formula & symmetry & system & functional & remark & result \\
\hline
amorphous Ga-Zn-O with Ga:Zn = 1:5 & - & Zn atom (bonded to 3 O; 3.76 Å from the defect) at interstitial H (charge +1; as a hydroxyl; nearest metals Ga at 2.3 Å, Zn at 2.6 Å, Ga at 2.7 Å, Zn at 2.9 Å and Zn at 3.1 Å) & HSE06 on r2SCAN geometries & such values missed their lab check; a learned potential made the glass & quadrupole coupling C_Q of ⁶⁷Zn 50.0 MHz \\
PtGe2 & Pnnm & r2SCAN structure, axes c < a < b & r2SCAN + SOC + Boltzmann transport with a constant relaxation time & the same calculation in r2SCAN missed its lab check on Hall coefficients for a constant mean free path & ordinary weak-field Hall coefficient at 295 K (negative if electron-like) (field along a) 9.62 ×10⁻¹⁰ m³/C; ordinary weak-field Hall coefficient at 295 K (negative if electron-like) (field along b) 5.65 ×10⁻¹⁰ m³/C; ordinary weak-field Hall coefficient at 295 K (negative if electron-like) (field along c) 6.39 ×10⁻¹⁰ m³/C; ordinary weak-field Hall coefficient at 295 K (negative if electron-like) (averaged over directions) 7.22 ×10⁻¹⁰ m³/C \\
reaction Rh(cod)(Cp)* → Rh(cyclo[CCHCHCHCH])(cod)* + H* on Rh(111) precovered with 10.2 H per nm² & - & 1.57 nm² cell, cod: 1,5-cyclooctadiene & RPBE//rev-vdW-DF2 & the barrier may be too high, as the path starts above the reactants' lowest state; any barrier to entering the layer is left out & energy of the transition state relative to the gas-phase reactant 0.94 eV \\
bare TiN(100) surface & - & reaction Mo(cht)(CO)3 → C10H7MoO3* + H* (by C-H scission, on the surface's metal atoms; Mo(cht)(CO)3 = tricarbonyl(cycloheptatriene)molybdenum) at a full inhibitor layer of butanal (bound by butanal → C4H7O* + ½ H2; 5.6 per nm²), supercell area of 1.78 nm² & r2SCAN+rVV10 & not checked against measurements; a higher saddle may lie on the way; its electronic state is in doubt & activation barrier (from the adsorbed state) 4.06 eV \\
GaEt3 adsorbed on bare Si(100), with buckled dimers (p(2×2)) & - & intact molecule, surface coverage 0.85 nm^-2 & rev-vdW-DF2//r2SCAN+rVV10 & the same calculation in r2SCAN+rVV10 missed its lab check; at best metastable, as a reacted form is lower in r2SCAN+rVV10 & adsorption energy (negative if bound) -1.25 eV \\
the gas-phase reaction ZrF3 → ZrF2 + F & - & - & a collision-limit estimate on CCSD(T)//PBE0-D3(BJ) with Lindemann falloff & not checked against measurements; a ground state's spin is unsure & log10 of an upper bound on the rate constant in s⁻¹ (300 °C, in 100 Pa of N2) -46.7 \\
fluorinated monoclinic HfO2(-111), with 18.3 F per nm² & - & reaction Hf* + 4 F* + 3 Hacac(g) → Hf vacancy + HfF(acac)3(g) + 3 HF(g) at a top Hf atom (originally bonded to already come out onto the surface, 6.3 Å from its site, and has 6 F), in a rebuilt form of the surface, 1.31 nm² cell & HSE06-D3(BJ)//r2SCAN+rVV10 & r2SCAN+rVV10 missed its lab check on which materials etch; the surface has many rebuilt forms, and lower ones may exist; the surface is metastable, as it has a lower form & overall reaction energy per atom removed 2.40 eV \\
baddeleyite-type HfO$_{2}$ & - & cobalt in an interstitial position (Co$_\text{i}$), net magnetization 0 μB (q = -1), 1 μB (q = -2) & DD-r2SCAN & one charge is never the lowest (negative U); such values missed their lab check & relaxation energy (charge -1, from the geometry of charge -2) 2.03 eV \\
dangling orbital on indium coordinated by two As and one O in the vicinity of the interface that HfO$_{2}$ forms with the In-terminated (001) surface of InAs & - & 0.3 Å into the InAs from interface 1, the upper cation-terminated (001) face of InAs against HfO2, total charge 0, reaction: In• + H2 → In-H + H & RPBE + transition-state theory with a kT/h prefactor & one path at one site in one model; the released atom ends up bonded, not free; an end point may not be fully relaxed; not checked against measurements & log10 of the zero-point-corrected forward rate per second (at 125 °C) -2.6; log10 of the zero-point-corrected forward rate per second (at 400 °C) 4.0 \\
a-InGaZnO (In:Ga:Zn = 2:1:1) & - & O atom (bonded to 3 In and 1 Zn; 2.62 Å from the defect) at an O vacancy holding two H (charge 0; as two H on metals; the missing O was bonded to 3 In and 1 Zn; nearest metals In at 2.0 Å, In at 2.2 Å, In at 2.3 Å, Zn at 3.1 Å and Ga at 3.6 Å) & r2SCAN meta-GGA & such values missed their lab check; a learned potential made the glass & quadrupole coupling C_Q of ¹⁷O -2.50 MHz; field-gradient asymmetry η 0.44 \\
amorphous InGaZnO$_{4}$ with a low mass density of 5.24 g cm⁻³ & - & O atom (bonded to 2 In and 2 Ga; to 2 In and 1 Ga without the defect; 3.18 Å from the defect) at interstitial H (charge -1; as a hydroxyl; nearest metals Ga at 2.4 Å, Zn at 2.8 Å, In at 2.9 Å, Ga at 3.0 Å and Ga at 3.2 Å) & r2SCAN meta-GGA & not checked against measurements; a learned potential made the glass; it may ionize in a larger cell; metals trap two of the electrons, and in HSE06 such forms are almost never as stable as charge +1; includes a lasting rearrangement of the glass; without the cell's charged background, about 0.2 eV higher per unit of positive charge; with the core hole its sign may differ & initial-state O 1s binding-energy shift (relative to its element's mean in the defect-free film) 0.03 eV; initial-state O 1s binding-energy shift (relative to the same atom without the defect) 0.11 eV \\
reaction Co(iPr-amd)* → Co(CH3CH(CH3)NC(CH2)NCH(CH3)CH3)* + H* on Si-terminated CoSi2(111) & - & iPr-amd: N,N'-diisopropylacetamidinate & r2SCAN+rVV10//rev-vdW-DF2 & this method puts whole depositions too far uphill & reaction energy (each species adsorbed separately) 0.34 eV \\
a-InGaZnO (In:Ga:Zn = 4:1:1) & - & O atom (bonded to 4 In; 3.40 Å from the defect) at interstitial H (charge +1; as a hydroxyl; nearest metals Ga at 2.5 Å, In at 2.5 Å, In at 2.5 Å, Zn at 2.7 Å and In at 3.3 Å) & HSE06 on r2SCAN geometries & such values missed their lab check; a learned potential made the glass; the sign means little, as η is near 1 & quadrupole coupling C_Q of ¹⁷O -2.46 MHz \\
Cu(CH3) adsorbed on Cu(111) & - & - & RPBE//rev-vdW-DF2 & the same calculation in rev-vdW-DF2 missed its lab check & formation energy (against Cu(s), CH4(g) and H2(g)) 1.57 eV \\
amorphous SiO$_{2}$ film surface with an areal OH density of 4.1/nm² & - & reaction [C4H10O2Si]H* + HfCp(NMe2)3 → [C4H10O2Si]Hf(C5H5)(NMe2)2* + HNMe2 (HfCp(NMe2)3 = (cyclopentadienyl)tris(dimethylamido)hafnium) at a full inhibitor layer of butyltrihydroxysilane (bound by Si(nBu)(OH)3 + H* → SiC4H11O2* + H2O; 2.8 per nm²), less one molecule per cell,, 1.45 nm² slab cell, gas phase at 10 Pa & transition-state theory on HSE06-D3(BJ)//r2SCAN+rVV10 & not checked against measurements; one patch of a glass that a learned potential made; the slab has a lower form; with estimated vibrations & log10 of the net rate per site in s⁻¹, ignoring competing reactions (150 °C) 4.1; log10 of the net rate per site in s⁻¹, ignoring competing reactions (250 °C) 4.1; log10 of the net rate per site in s⁻¹, ignoring competing reactions (350 °C) 4.0 \\
oxygen vacancy (V_O) close to the interface between amorphous Al$_{2}$O$_{3}$ and amorphous In$_{3}$GaZn$_{2}$O$_{8}$ & - & 1.2 Å deep in the a-Al$_{2}$O$_{3}$ layer measured from interface 1, bonded to 3 Al & r2SCAN meta-GGA & one site in one model; not converged with the cell's size; a lower structure may be missing; the same calculation in HSE06 missed its lab check & effective correlation energy U (charge +1) -2.24 eV \\